crystal  system  functional  remark  result
the aqueous cleavage of the V-O bond of VO(OH)2-OVO(OH)2 (a cluster model of V2O5) by HF with H3O⁺  3 further explicit waters, etchant at 1 mol/L, its parts already together, a path on which the metal first binds the new group  ωB97M-V/SMD//B3LYP-D4  this method missed its lab check; includes the metal's uptake of water; the metal may hold too few waters; forms with a further bridge, which can be much lower, were left out  Gibbs free energy of the reactant complex relative to the separated reactants at 25 °C 28.3 kJ/mol; ΔG‡(TS1) vs. separated reactants (V–F formation + H transfer, 25 °C) 43.7 kJ/mol; relative Gibbs energy of intermediate 1 (bond intact, new group other than H2O on the metal center, 25 °C, separated reactants = 0) 11.0 kJ/mol; Gibbs free energy of the second transition state (H transfer) relative to the separated reactants at 25 °C 32.4 kJ/mol; G(INT2) − G(separated reactants) at 25 °C (bond intact, new non-aqua ligand on the metal) 31.1 kJ/mol; Gibbs free energy of TS3 (V-O bond cleavage) relative to the separated reactants at 25 °C 44.8 kJ/mol
aqueous oxidation of the Si-Si bond of SiF-Si across the dimer of a nine-atom cage cut from Si(100) and capped with H (a cluster model of silicon) by H2O2  stepwise oxidation mechanism, 3 additional explicit waters, etchant concentration 1 mol/L  ωB97M-V/C-PCM//B3LYP-D4  this method missed its lab check  Gibbs free energy of the reactant complex relative to the separated reactants at 25 °C 33.7 kJ/mol; free energy ΔG of the reaction intermediate referenced to infinitely separated reactants (adduct, 25 °C) 82.4 kJ/mol; Gibbs free energy of TS2 (Si–O bond formation, Si–Si and O–O bond cleavage, 2 H transfers) relative to the separated reactants at 25 °C 96.9 kJ/mol; Gibbs free energy of the product complex relative to the separated reactants at 25 °C -482.0 kJ/mol